[HSE06] V_O–H pair near the monoclinic HfO2(001)/amorphous SiO2 heterointerface, located in the monoclinic-phase HfO2, 2.5 Å off interface #1 (remark: one site in one model; a metastable level; a nearby site is lower; a lower state of another sort isn't counted; this method missed its lab check): transition level above valence band of monoclinic HfO2 (+1/0) = 4.68 eV